DFT results

When GeLiTe2 (P-1) is calculated with r2SCAN+rVV10, the hole effective mass at 2° from [01−1] is 0.28 m_e, the hole effective mass mh* at 2° from the (100) normal is 1.5 m_e and the hole effective mass at 14° from [011] is 9.5 m_e. When RbLuMnTe3 (rubidium lutetium manganese telluride) (Cmcm) is calculated with r2SCAN+rVV10, the distance to the convex hull is 0.0 meV per atom, the cohesive energy per atom is 3.98 eV/atom, the mass density is 5.80 g/cm^3 and the formation enthalpy with spin-orbit coupling is -1.243 eV/atom. When Fe2Rh2Pt5 (Fmmm) is calculated with DFT-r2SCAN, the net spin moment is 1.1 Bohr magnetons per atom. We ran r2SCAN+U on Ba3Fe2InO8 (P-3m1) and found that its net spin moment is 0.0 Bohr magnetons per atom. When Sr4NiRh2C5 (strontium nickel rhodium carbide) (C2/m) is calculated with DFT-r2SCAN, the modulus of rigidity (G) is 29.0 GPa, the E-modulus is 76.9 GPa, the transverse contraction ratio is 0.33, the mass density is 5.03 g/cm^3, the bulk modulus (K) is 73.0 GPa and the universal anisotropy factor AU is 2.4. When As2Li2O8Th (P21/c) is calculated with DFT-r2SCAN, the computed lowest direct bandgap is 5.04 eV and the computed band gap including spin-orbit coupling is 5.03 eV. We ran r2SCAN+rVV10 on Sr3LaP3 (strontium lanthanum phosphide) (P213) and found that its single-crystal elastic constant C11 is 102 GPa, its single-crystal elastic constant C12 is 21.0 GPa and its single-crystal elastic constant C44 is 23.8 GPa. When Nb4Cr2Al3C3 (niobium chromium aluminum carbide) (C2/c) is calculated with DFT-r2SCAN, the Nb 4d partial density of states at the Fermi level per eV per Nb atom is 0.49, the Cr 3d partial density of states at the Fermi level per eV per Cr atom is 0.75, the Al 3p partial density of states at the Fermi level per eV per Al atom is 0.10 and the C 2p partial density of states at the Fermi level per eV per C atom is 0.071. We ran r2SCAN+rVV10 on BaIn2PaCl8 (Pmmm) and found that its unsigned on-site spin magnetic moment (Pa, w/ SOC) is 0.84 μB. When SrLaAuO3 (strontium lanthanum gold oxide) (Cmcm) is calculated with DFT-r2SCAN, the electron DOS mass mde is 3.1 m_e, the effective DOS Nc (T = 300 K) is 1.4e+20 cm^-3, the gap to the next-higher conduction band is 0.42 eV, the effective mass (holes) is 2.1 m_e, the mh* (DOS) is 4.2 m_e and the effective density of states at the valence band edge at 300 K is 2.2e+20 cm^-3. We ran DFT-r2SCAN on K4ZnO3 (potassium zinc oxide) (P-1) and found that its single-crystal elastic constant C11 is 55.1 GPa, its single-crystal elastic constant C12 is 24.5 GPa, its single-crystal elastic constant C13 is 25.2 GPa, its single-crystal elastic constant C22 is 44.9 GPa, its single-crystal elastic constant C23 is 25.2 GPa and its single-crystal elastic constant C33 is 36.3 GPa. When C22H16N2O (P1) is calculated with r2SCAN+rVV10, the single-crystal elastic constant C11 is 16.1 GPa, the single-crystal elastic constant C12 is 10.1 GPa, the single-crystal elastic constant C13 is 8.8 GPa, the single-crystal elastic constant C22 is 20.9 GPa, the single-crystal elastic constant C23 is 7.3 GPa and the single-crystal elastic constant C33 is 22.7 GPa.